1. fluorinated α-Al2O3(0001), with 10.2 F per nm², ligand transfer F* + Zn(CH3)2 → CH3* + ZnF(CH3), which hands CH3 to a top Al atom (originally bonded to 2 O and 2 F), 1.37 nm² cell: HSE06-D3(BJ)//r2SCAN+rVV10 (remark: r2SCAN+rVV10 missed its lab check on barriers; the starting site has a lower form) activation barrier (from the adsorbed state) 0.10 eV, transition-state energy (relative to the separated reactants) -0.57 eV, reverse barrier (from the adsorbed products) 0.04 eV
2. low-density amorphous form of SiO2, reaction Si-O + NH3 → Si-NH2 + H-O of one molecule with one Si-O bond, at the bond with the lowest transition state found: rev-vdW-DF2 on r2SCAN+rVV10 geometries (remark: barely checked against measurements; the glass is a bond-switching model; probably about 0.2 eV too low, to judge by coupled cluster on molecules) activation barrier (from the molecule's lowest state beside the bond) 1.39 eV
3. clean Si(100) p(2×2) with buckled dimers, reaction SiMe3(NHSiMe3) → SiMe3* + NHSiMe3* (dissociative adsorption), 1.18 nm² cell: r2SCAN+rVV10 (remark: this method missed its lab check on barriers) activation barrier (from the adsorbed state) 0.36 eV, transition-state energy (relative to the separated reactants) -0.73 eV, reverse barrier 1.85 eV, overall barrier (largest rise from any state to a later one) 0.36 eV
4. Ge(111) capped by a monolayer of Br, one on each topmost Ge, etch step (*Ge)3GeBr + NH3(g) → (*Ge)3Ge(NH2) + HBr(g) (NH3 replacing Br), 1.25 nm² cell: RPBE//r2SCAN+rVV10 (remark: r2SCAN+rVV10 missed its lab check on barriers; a higher saddle may lie on the way; other bonds change too) activation barrier (from the adsorbed state) 1.60 eV, transition-state energy (relative to the separated reactants) 1.64 eV, reverse barrier (from the adsorbed products) 0.98 eV, overall barrier (largest rise from any state to a later one, desorption included) 1.64 eV
5. otherwise H-covered 3C-SiC(001)-2×1, reaction BH3(g) → BH2* + H* (dissociative adsorption) at the two atoms of one dimer (bare Si and bare Si), 1.52 nm² cell: RPBE//r2SCAN+rVV10 (remark: r2SCAN+rVV10 missed its lab check on barriers) activation barrier (from the adsorbed state) 0.23 eV, transition-state energy (relative to the separated reactants) -1.13 eV, reverse barrier 1.66 eV
6. β-phase Si3N4(0001) at coverages of 6.0 NH2 nm⁻² and 6.0 NH nm⁻², reaction B-N-H* + Ti(NMe2)4 → B-N-Ti(NMe2)3* + HNMe2 (next cycle's ligand exchange; following N-H* + BCl3 → N-BCl2* + HCl and then N-BCl2* + NH3 → N-BCl(NH2)* + HCl and then N-BCl(NH2)* + NH3 → N-B(NH2)2* + HCl; the grafted B is bonded to one NH of the surface), 1.50 nm² cell: r2SCAN+rVV10 (remark: this method missed its lab check on barriers) activation barrier (from the adsorbed state) 0.60 eV, transition-state energy (relative to the separated reactants) -0.16 eV, reverse barrier (from the adsorbed products) 0.81 eV, overall barrier (largest rise from any state to a later one, desorption included) 0.60 eV
7. clean (-111) face of m-HfO2, reaction N2H4 → NHNH2* + H* (dissociative adsorption), 1.31 nm² cell: HSE06-D3(BJ)//r2SCAN+rVV10 (remark: r2SCAN+rVV10 missed its lab check on barriers; a higher saddle may lie on the way) activation barrier (from the adsorbed state) 0.77 eV, transition-state energy (relative to the separated reactants) -1.21 eV, reverse barrier 0.01 eV
8. La2Si2O7 in non-crystalline form, reaction Si-O + HBr → Si-Br + H-O of one molecule with one Si-O bond, at one 1.66 Å bond picked for a low transition state, with the attacked Si bonded to 4 O, and the leaving O to 2 Si at an angle of 123° to the bond: rev-vdW-DF2 on r2SCAN+rVV10 geometries (remark: barely checked against measurements; a learned potential made the glass; other bonds change too; probably about 0.2 eV too low, to judge by coupled cluster on molecules; the search is unsure in glasses with a metal; the highest of 2 saddles; the molecule is no longer intact at the start) activation barrier (from the molecule's lowest state beside the bond) 0.35 eV
9. amorphous MgSiO3, reaction Mg-O + H2 → Mg-H + H-O of one molecule with one Mg-O bond, at one 2.02 Å bond picked for a low product, with the attacked Mg bonded to 5 O, and the leaving O to 1 Si and 2 Mg at angles of 91° and 137° to the bond: rev-vdW-DF2 on r2SCAN+rVV10 geometries (remark: barely checked against measurements; a learned potential made the glass; other bonds change too; probably about 0.2 eV too low, to judge by coupled cluster on molecules; the search is unsure in glasses with a metal) activation barrier (from the molecule's lowest state beside the bond) 2.07 eV
10. InGaZnO4 in non-crystalline form, reaction Zn-O + H2 → Zn-H + H-O of one molecule with one Zn-O bond, at the bond with the lowest transition state found: r2SCAN on r2SCAN+rVV10 geometries (remark: barely checked against measurements; a learned potential made the glass; probably about 0.2 eV too low, to judge by coupled cluster on molecules; the search is unsure in glasses with a metal; reducing the cations instead may be far more favourable) activation barrier (from the molecule's lowest state beside the bond) 0.92 eV
11. bare (110) surface of GaAs, etch step (*As)2(*AsH)GaBr → the surface without it + GaBr(g) (GaBr leaving; once the site has reacted with 1 HBr), 1.35 nm² cell: RPBE//r2SCAN+rVV10 (remark: not checked against measurements; a spin crossing wasn't calculated; a structure isn't fully relaxed; it's only for a move to another site; the saddle may be that of another motion) activation barrier 2.10 eV, reverse barrier (from the adsorbed products) 1.11 eV
12. hydroxylated bixbyite In2O3(111), with 3.4 bridging OH per nm², reaction OH* + MeOH → OMe* + H2O (surface group's replacement), 1.78 nm² cell: r2SCAN+rVV10 (remark: not checked against measurements; the barrier may be largely the molecule's release from another site) activation barrier (from the adsorbed state) 0.48 eV, transition-state energy (relative to the separated reactants) -0.73 eV, reverse barrier (from an intermediate) 0.27 eV, overall barrier (largest rise from any state to a later one, desorption included) 1.16 eV
13. otherwise clean pseudomorphic Si0.5Ge0.5(001)-2×1 on Si (−2.0% in-plane strain), reaction PHC(CH3)3* → PC(CH3)3* + H* (decomposition of an adsorbed fragment; the group's H moves to a surface Ge atom that is three or more bonds from its site, and its P atom bonds to a surface Si atom that is two bonds from its site) at the two atoms of one dimer (Si-PHC(CH3)3 and Si-H), 2.36 nm² cell: HSE06-D3(BJ)//r2SCAN+rVV10 (remark: r2SCAN+rVV10 missed its lab check on barriers; may be too high, as neighbouring dimers tilt alike at a saddle; one random arrangement of the alloy) activation barrier 1.21 eV, reverse barrier 1.25 eV
14. bare RuO2(110) surface, reaction WF6 → WF5* + F* (dissociative adsorption), 1.18 nm² cell: RPBE//r2SCAN+rVV10 (remark: r2SCAN+rVV10 missed its lab check on barriers; its electronic state is in doubt; r2SCAN+rVV10's magnetism here may be an artefact) activation barrier (from the adsorbed state) -0.07 eV, transition-state energy (relative to the separated reactants) 0.13 eV, reverse barrier 0.67 eV, overall barrier (largest rise from any state to a later one) 0.21 eV
15. (100) surface of LiF, ligand transfer F* + AlF(CH3)2 → CH3* + AlF2(CH3), which hands CH3 to a top Li atom (originally bonded to 5 F), 1.18 nm² cell: rev-vdW-DF2//r2SCAN+rVV10 (remark: r2SCAN+rVV10 missed its lab check on barriers; no saddle was found) activation barrier (from the adsorbed state) 2.92 eV
16. bare Ir(111) surface, reaction F* + SiMe3* → SiMe3F (ligand's removal by a reducing agent's fragment; following SiMe3F → SiMe3* + F*; the grafted Si is bonded to one Ir of the surface), 1.02 nm² cell: rev-vdW-DF2//r2SCAN+rVV10 (remark: not checked against measurements) activation barrier 0.55 eV